Calculated properties

Compound	Space group	Case	Theory	Remark	Result
the reaction HN(CH3)2* → N(CH3)2* + H* on Si-terminated IrSi(011) (axes b < a < c)	-	-	rev-vdW-DF2	not checked against measurements	ΔE of reaction with adsorbates at infinite separation 0.21 eV
the gas-phase oxidative addition Ir(acac)(CO)2 + SiH4 → IrH(SiH3)(acac)(CO)2	-	acac: acetylacetonate	ωB97X-D3(BJ)	-	ΔS_rxn at 298 K and 1 bar -126.5 J/(mol K); zero-point vibrational energy contribution to the heat of reaction 5.8 kJ/mol
reaction RuClBr(g) → RuBr(g) + Cl(g)	-	-	ωB97M-V//ωB97X-D3(BJ)	not checked against measurements	D_0 3.73 eV
Zn and Si co-doped wurtzite AlN (16.7% and 16.7% of cation sites, respectively)	-	film orientation (0001), +2% biaxial strain, single quasi-random Al32Zn8Si8N48 supercell, mono-domain	LDA	not checked against measurements	piezoelectric modulus e33 1.71 C/m2; piezoelectric modulus e31 -0.45 C/m2; piezoelectric modulus e15 -0.23 C/m2; e31,f -1.01 C/m2
clean Mo(110) surface	-	reaction SiH3(NiPr2) → SiH2(NiPr2)* + H* (SiH3(NiPr2) = (diisopropylamino)silane) at a full inhibitor layer of (dimethylamino)trimethylsilane (bound by SiMe3(NMe2) → SiC5H14N* + ½ H2; 2.0 per nm²), less one molecule per cell,, supercell area of 1.54 nm²	optB88-vdW//r2SCAN+rVV10	not checked against measurements; other bonds change too	adsorbed-product state energy with respect to the isolated reactants -4.00 eV
Mg3Ni2Ga	Fd-3m, #227	r2SCAN-optimized geometry	LAK + Boltzmann transport with a constant mean free path	the same calculation in r2SCAN missed its lab check	ordinary low-field Hall coefficient RH at 295 K (negative for electrons) -0.446 ×10⁻¹⁰ m³/C
wurtzite gallium(III) nitride	-	interstitial H atom paired with a Mg-on-Ga substitution, ground-state configuration in each charge state	HSE06	not checked against measurements	ΔEf (q = 0) at a hydrostatic volume change ΔV/V0 = -1.5% 107 meV; ΔEf (q = 0) at a hydrostatic volume change ΔV/V0 = +1.5% -108 meV; change in defect formation energy at -2% biaxial strain in the (001) plane for charge state 0 187 meV; change in defect formation energy at +2% biaxial strain in the (001) plane for charge state 0 -218 meV; strain-induced shift in formation energy for the lowest-energy defect orientation, uniaxial stress along [100], -1% strain, q = 0 18 meV; strain-induced shift in formation energy for the lowest-energy defect orientation, uniaxial stress along [100], +1% strain, q = 0 -65 meV
amorphous HfO2 with 6.7 OH/nm²	-	reaction [C6H5S]* + HfCl4 → Cl* + [C6H5S]HfCl3 at a full inhibitor layer of benzenethiol (bound by PhSH + OH* → C6H5S* + H2O; 4.2 per nm²), in-plane cell area 1.19 nm², pressure of the gas 10 Pa	transition-state theory on rev-vdW-DF2//r2SCAN+rVV10	not checked against measurements; in the adsorbed product the ligand only bridges to the surface; one patch of a glass that a learned potential made; other bonds change too; with estimated vibrations	log10 of the reverse rate constant in s⁻¹ at 250 °C 4.2
gaseous Zn(EtCp)⁻	-	singlet, in loosely held pieces, anion of: (ethylcyclopentadienyl)zinc	ωB97X-D3(BJ)	-	shortest Zn–C distance 2.775 Å
CaAu5	F-43m, #216	r2SCAN-optimized geometry	r2SCAN + Boltzmann transport with a constant mean free path	not checked against measurements	orbital contribution to the transverse MR ratio (3-axis avg., B·λ = 100 T·nm) 1.9 %; orbital contribution to the transverse MR ratio (3-axis avg., B·λ = 1000 T·nm) 44 %; longitudinal orbital magnetoresistance Δρ/ρ at Bℓ = 100 T nm, averaged over three axes 1.3 %; longitudinal orbital magnetoresistance Δρ/ρ at Bℓ = 1000 T nm, averaged over three axes 29 %
clean Mo(110) surface versus an a-TiO2 surface with 4.1 OH groups per nm²	-	initial uptake of MoO2Cl2 after the inhibitor (dimethylamino)trimethylsilane (100 Pa; a full layer wherever it stays), gas-phase precursor at a pressure of 10 Pa	transition-state theory on r2SCAN+rVV10 (no better than guessing on published processes)	this method missed its lab check on sticking probabilities; first steps on ideal surfaces, not a film's selectivity; one patch of a glass that a learned potential made; this approach missed its lab check on selectivity; uptake on Mo(110) may be too high; uptake on TiO2 may be too low	log10 of the uptake rate ratio of Mo(110) to TiO2 at 250 °C 13.1
TiSi2-type titanium digermanide	-	r2SCAN-optimized geometry with lattice parameters a < b < c	r2SCAN + Boltzmann transport with a constant mean free path	not checked against measurements	orbital contribution to the transverse MR ratio (3-axis avg., B·λ = 100 T·nm) 0.73 %; orbital contribution to the transverse MR ratio (3-axis avg., B·λ = 1000 T·nm) 27 %; longitudinal orbital magnetoresistance Δρ/ρ at Bℓ = 100 T nm, averaged over three axes 0.33 %; longitudinal orbital magnetoresistance Δρ/ρ at Bℓ = 1000 T nm, averaged over three axes 11 %
bare NiAl(110)	-	C atom (in a molecule with no bond to the surface; bonded to 3 C and Ru; one of 2 alike) of intact adsorbed Ru(EtCp)2, coverage 1.08 per nm²	r2SCAN ΔSCF on r2SCAN+rVV10 geometries	not checked against measurements	initial-state part of the C 1s shift (relative to C bonded to 3 C and Ru in gaseous Ru(EtCp)2, after adding the adsorbate-free surface's work function) 0.59 eV
Cd-substituted wurtzite ZnO (25% cation-site substitution)	-	film orientation (0001), -1% biaxial strain, single quasi-random Zn36Cd12O48 supercell, mono-domain	LDA	not checked against measurements; the gap is narrow, which makes responses unsure	piezoelectric modulus e33 1.31 C/m2; piezoelectric modulus e31 -0.78 C/m2; piezoelectric modulus e15 -0.60 C/m2; e31,f -1.51 C/m2
reaction NbF5(g) + Si2Cl6(g) + 11/2 H2(g) → NbSi2(s) + 6 HCl(g) + 5 HF(g)	-	-	CCSD(T) with measured sublimation enthalpies and rev-vdW-DF2's formation energy of the solid	-	ΔH(298 K) of reaction 6.05 eV
gas-phase reaction SiH3OC(CF3)(CHC(CF3)(O)) → SiHOC(CF3)(CHC(CF3)(O)) + H2	-	-	transition-state theory on PBE0-D3(BJ)//ωB97M-V with Lindemann falloff	the same calculation in ωB97M-V missed its lab check on main-group rates	log10 of the rate coefficient in s⁻¹ at 300 °C with N2 as bath gas at 100 Pa -9.1
hydrogenated a-SiCN containing 21 atom % H (Si46N32C26H28 supercell)	-	one NO molecule, min.-energy site, 1 cell, d(center–nearest atom) = 2.16 Å in pristine glass, min. contact d(O···H) = 2.21 Å	r2SCAN+rVV10	not checked against measurements; the glass is a bond-switching model; the search can miss sites where the gas takes an electron or reacts; for the intact gas, which may also react with the glass	solution energy (relative to the free gas, negative if bound) -0.16 eV; zero-point energy correction to the solution energy 0.04 eV
amorphous SiO2 with 4.1 OH/nm²	-	reaction O-H* + SiHCl3 → O-SiHCl2* + HCl, supercell area of 1.45 nm²	r2SCAN+rVV10	this method missed its lab check on barriers; one patch of a glass that a learned potential made; the reference surface relaxed to a lower form; the slab has a lower form	transition-state energy relative to the separated reactants 0.16 eV
freestanding ZrO2 membrane with (100) faces and 6 cation layers, derived from the monoclinic P21/c polymorph	-	surface loading of 1 H2O for every 28 Å² of each face	r2SCAN+rVV10	not checked against measurements	mean cation Bader charge QB in cation layer 1 from the surface, averaged over the upper and lower faces 2.64 e; mean cation Bader charge QB in cation layer 2 from the surface, averaged over the upper and lower faces 2.67 e; mean cation Bader charge QB in cation layer 3 from the surface, averaged over the upper and lower faces 2.67 e
the reaction SiH3Cl* → SiH2Cl* + H* on Si-terminated ZrSi2(021) (axes c < a < b)	-	-	rev-vdW-DF2	DFT didn't follow the whole path	TS Si···H distance (bond cleavage) 1.56 Å; TS imaginary mode frequency with a frozen slab (absolute value) 97 cm⁻¹; Bader charge on the adsorbate in the transition state (net) -0.25 e; ZPVE correction to the forward barrier height -0.05 eV
an isolated pair of neutral Co and Ge atoms	-	lowest electronic state found, head-on collision, by centre-of-mass energy	scalar-relativistic LDA	not checked against measurements	minimum approach distance at an energy of 1 eV 1.573 Å; minimum approach distance at an energy of 3 eV 1.516 Å; minimum approach distance at an energy of 10 eV 1.385 Å; minimum approach distance at an energy of 30 eV 1.207 Å; minimum approach distance at an energy of 100 eV 0.985 Å; minimum approach distance at an energy of 300 eV 0.771 Å
heavily doped InP (F-43m) with 1.56% substitution of P by Se ([Se] = 3.1×10²⁰ cm⁻³)	-	periodically arranged neutral impurities, cell dimensions from r2SCAN+rVV10 for the undoped crystal, no spin-orbit interaction	LAK on r2SCAN geometries	the same calculation in HSE06 missed its lab check	calculated Eg(doped) − Eg(undoped), taken between host-like band edges -0.025 eV
TiN(111), with a full layer of O in the places of the next N, and H on one O in three versus methylated amorphous SiO2 (a model of SiOCH), with 2.8 Si-CH3 and 1.4 OH per nm²	-	initial uptake of bis(ethylcyclopentadienyl)ruthenium after the inhibitor bis(dimethylamino)dimethylsilane (100 Pa; a layer with a one-molecule gap in each cell wherever it stays, which leaves SiOCH with none), gas-phase precursor at a pressure of 10 Pa	transition-state theory on r2SCAN+rVV10 (no better than guessing on published processes)	this method missed its lab check on sticking probabilities; first steps on ideal surfaces, not a film's selectivity; one patch of a glass that a learned potential made; the limits are for a further step that takes 1 s or no time; the slab may have a lower form; this approach missed its lab check on selectivity; uptake on SiOCH may be too high; uptake on oxidised TiN is rough	lower limit of log10(uptake rate on oxidized TiN / uptake rate on SiOCH) at 150 °C 2.2; upper bound on log10(rox-TiN/r_SiOCH) at 150 °C 22.8
TiSi2	Fddd	Sb on Ti's site, with a the shortest axis and c the longest	PBEsol + defect scattering theory	not checked against measurements	average residual resistivity per at.% over crystal directions, dilute limit 36.2 μΩ cm per at.%
intermediate of the gas-phase ligand exchange TiCpCl3 + Al(CH3)3 → Ti(CH3)CpCl2 + Al(CH3)2Cl	-	spin singlet, original and newly formed bonds coexisting	PBE0-D3(BJ)//ωB97X-D3(BJ)	not checked against measurements	H_rel (298 K, separated reactants as zero) -6.2 kJ/mol
the gas-phase ion-pair formation e⁻ + InBr3(PMe3) → InBr2(PMe3)⁺ + Br⁻ + e⁻	-	-	ωB97M-V//ωB97X-D3(BJ)	not checked against measurements	0 K thermochemical threshold energy 6.45 eV
bare Co(0001)	-	butylphosphonic acid adsorbed, 1.47 nm² cell, gas at 10 Pa	transition-state theory on r2SCAN+rVV10	-	base-10 logarithm of the equilibrium fractional coverage of the intact adsorbate at 250 °C, without reactions 0.0
gaseous AlF2I	-	-	RPBE//r2SCAN+rVV10	only r2SCAN+rVV10 has a lab check's verdict	energy change on forming the dimer from two monomers, per dimer -1.44 eV
F⁻ + Ti(NH3)⁺ ion-pair channel of gas-phase TiF(NH3) under electron impact	-	-	ωB97M-V//ωB97X-D3(BJ)	not checked against measurements; a ground state's spin is unsure	0 K thermochemical threshold energy 7.93 eV
amorphous In-Ga-Zn oxide (In:Ga:Zn = 1:2:1)	-	In atom (bonded to 6 O; 3.55 Å from the defect) at an O vacancy (charge +2; the missing O was bonded to 2 In and 1 Ga; nearest metals In at 2.4 Å, Ga at 2.6 Å, Ga at 2.8 Å, In at 3.0 Å and Ga at 3.2 Å)	HSE06 on r2SCAN geometries	such values missed their lab check, which had only other elements; a learned potential made the glass	¹¹⁵In C_Q -150 MHz
isolated Ge⁰–Zr⁰ atom pair	-	lowest electronic state found, classical scattering, repulsive part of the potential, vs. center-of-mass energy	scalar-relativistic Hartree-Fock	not checked against measurements	momentum-transfer cross section at 100 eV 4.49 Å²; momentum-transfer cross section at 300 eV 2.72 Å²; momentum-transfer cross section at 1000 eV 1.45 Å²; momentum-transfer cross section at 3000 eV 0.776 Å²
Ga-Zn-O in the amorphous phase (Ga:Zn at. ratio 1:5)	-	Zn atom (bonded to 3 O and 1 H; to 4 O without the defect; 1.79 Å from the defect) at an O vacancy holding two H (charge +2; as one H on metal and a hydroxyl; the missing O was bonded to 2 Ga and 1 Zn; nearest metals Ga at 1.4 Å, Zn at 1.9 Å, Ga at 2.3 Å, Zn at 3.6 Å and Zn at 3.6 Å)	r²SCAN	such values missed their lab check; a learned potential made the glass; includes a lasting rearrangement of the glass	C_Q (e²qQ/h) of ⁶⁷Zn -27.1 MHz; asymmetry parameter η of the electric field gradient tensor 0.89